cubic ordered Si$_{0.125}$Ge$_{0.875}$ [P$\bar{4}$3m, cubic] / PET-OMat-S (machine-learned potential) / energy of mixing from Ge and Si in the Fd-3m structure 9.893 meV/atom
tetragonal ordered Si$_{0.75}$Ge$_{0.25}$ [P$\bar{4}$m2, tetragonal] / DFT-PBE / energy of mixing from Ge and Si in the Fd-3m structure 14.10 meV/atom
Si5Ge3 [P-43m] / DFT-PBE (remark: doubtful) / energy of mixing from Ge and Si in the Fd-3m structure 20.05 meV/atom
SiGe3 [P-4m2] / DFT-PBEsol (remark: doubtful) / energy of mixing from Ge and Si in the Fd-3m structure 9.705 meV/atom